Simulation summary

TaOBr3 in P42/mnm by r2SCAN meta-GGA -> density 5.24 g/cm³, energy above competing phases -13 meV/atom, cohesive energy 4.62 eV/atom
CuIn in P6/mmm by r²SCAN+rVV10 -> density 8.19 g/cm³, energy above competing phases 5 meV/atom, cohesive energy 3.45 eV/atom, states at Fermi level 0.32 per eV per atom
SrAg4In8 in #139 by r2SCAN meta-GGA -> density 7.96 g/cm³, energy above competing phases 28 meV/atom, cohesive energy 2.67 eV/atom, states at Fermi level 0.30 per eV per atom
Sc2TiPt6Al3 in I4/mmm by r2SCAN meta-GGA -> density 12.20 g/cm³, energy above competing phases 80 meV/atom, cohesive energy 5.93 eV/atom, states at Fermi level 0.46 per eV per atom
Li3Pd2CuH9 in P-3m1 by r2SCAN meta-GGA -> density 4.18 g/cm³, energy above competing phases 38 meV/atom, cohesive energy 2.76 eV/atom, states at Fermi level 0.11 per eV per atom
Mo2SiSe4S2 in #164 by r²SCAN+rVV10 -> density 5.59 g/cm³, energy above competing phases 32 meV/atom, cohesive energy 4.48 eV/atom
AgCuF5 in #2 by r2SCAN meta-GGA -> density 4.79 g/cm³, cohesive energy 3.12 eV/atom
Sn5PoTe4 in I4/m by r²SCAN+rVV10 -> density 6.78 g/cm³, energy above competing phases 2 meV/atom, cohesive energy 3.23 eV/atom
NbGe2 in #63 by r2SCAN meta-GGA -> density 7.87 g/cm³, energy above competing phases 148 meV/atom, cohesive energy 4.91 eV/atom, states at Fermi level 0.51 per eV per atom; vs measured: NbGe2 (CrSi2 type, P6222): density = 8.2 g/cm³ (x-ray density)
Si8C8H3 in #173 by r2SCAN meta-GGA -> density 2.72 g/cm³, energy above competing phases 30 meV/atom, cohesive energy 5.79 eV/atom
Se2S in #14 by r2SCAN meta-GGA -> density 3.46 g/cm³, energy above competing phases 41 meV/atom, cohesive energy 2.63 eV/atom
Mn6Fe7 in #166 by r2SCAN meta-GGA -> density 7.17 g/cm³, energy above competing phases 35 meV/atom, cohesive energy 3.97 eV/atom, states at Fermi level 0.52 per eV per atom